Q: What does r2SCAN give for an O atom (bonded to 3 Ga; 1.94 Å from the defect) at an O vacancy (charge +2; the missing O was bonded to 3 Ga; nearest metals Ga at 1.9 Å, Ga at 2.1 Å, Ga at 2.4 Å, Ga at 3.5 Å and Ga at 3.5 Å) in amorphous Ga2O3 (remark: such values missed their lab check; a learned potential made the glass)?
A: The ¹⁷O quadrupolar coupling constant C_Q is 5.79 MHz and the quadrupolar asymmetry is 0.57.

Q: What does r2SCAN give for an ordered substitutional alloy with Ag occupying 1/16 of the W sites in tungsten in Im$\bar{3}$m, No. 229 (charge-neutral W$_{15}$Ag cell with Pm-3m symmetry, uniaxial tensile loading along [100], all other stress components relaxed to zero)?
A: The volumetric strain at a tensile strain of 15% is 4.0 %, the volumetric strain at a tensile strain of 16.3% is 4.1 %, the volumetric strain at a tensile strain of 17.5% is 4.2 %, the volumetric strain at a tensile strain of 18.1% is 4.0 %, the volumetric strain at a tensile strain of 18.8% is 3.9 % and the volumetric strain at a tensile strain of 20% is 3.5 %.

Task: estimate the LAK on r2SCAN geometries result for an O atom (bonded to 3 In and 1 Zn; 3.81 Å from the defect) at an O vacancy holding one H (charge -1; as H on metal; the missing O was bonded to 2 In and 1 Ga; nearest metals Ga at 1.6 Å, In at 1.7 Å, In at 2.4 Å, Zn at 3.3 Å and Zn at 3.7 Å) in amorphous In-Ga-Zn-O (In:Ga:Zn = 5:1:6) (remark: such values missed their lab check; a learned potential made the glass; it may ionize in a larger cell; metals trap two of the electrons, and in HSE06 such forms are almost never as stable as charge +1).
Answer: ¹⁷O quadrupolar coupling constant C_Q 1.73 MHz

Task: estimate the rev-vdW-DF2 result for Ni(Me-amd) adsorbed on Si-terminated NiSi2(111) precovered with 5.2 CH3 per nm² (1.15 nm² cell, Me-amd: N,N'-dimethylacetamidinate) (remark: this method missed its lab check on clean surfaces).
Answer: formation energy (reference phases: Ni(s), CH$_4$(g), NH$_3$(g), H$_2$(g)) 2.80 eV and adsorption energy relative to that on the clean surface (positive = destabilized) 0.44 eV